BiInAg$_7$Au (space group Pm, monoclinic); LDA; DOS near E$_F$ (about ±0.2 eV) 0.287 states/eV per atom
InSbSe$_2$Te (space group R3m, rhombohedral); HSE06; computed direct gap E$_g$,dir 1.220 eV